DFT results

Calculations on a (110)-oriented Ba₄MnSn₃O₁₂ surface (Im3̄m, no. 229) (a half-occupied layer of O termination above Ba₂MnSnO₂, from the bulk band edges) with hybrid DFT (HSE06) yield an electron affinity of 4.32 eV.
Calculations on a (110)-oriented BaH₂TeO₂F₄ surface (Pmn2₁, no. 31) (a half-occupied layer of H₂F₂ termination above F, from the bulk band edges) with hybrid DFT (HSE06) yield an electron affinity of 1.15 eV.